1. L12 TiPt3 (Pm-3m), La substituting for Ti, 1 in 8: PBEsol DOS within ~0.4 eV of E_F 0.524 states/eV per atom
2. Heusler YAg2In: PBEsol DOS within ~0.4 eV of E_F 0.385 states/eV per atom
3. Sr2Au3Zn4Al (C222): N12 DOS within ~0.4 eV of E_F 0.433 states/eV per atom
4. La8P3Se5 (R-3m), neutral Se vacancy (site 1 of 3), 32-atom cell: r²SCAN+SOC DOS within ~0.4 eV of E_F 0.469 states/eV per atom